Simulation summary

2H-AlN, complex formed by the nitrogen self-interstitial and a germanium-for-aluminum substitution (N(i)–Ge(Al)), charge -1, spin 1/2, about Cs symmetry, nucleus: Al with 4 N at 1.87 to 1.89 Å, 4.94 Å from the atom with the most spin, mean of 2 alike by r2SCAN on HSE06 geometries (remark: this charge is never the stable one) => quadrupole coupling constant C_Q(²⁷Al) 2.17 MHz, Voronoi spin population of the atom 0.005 electrons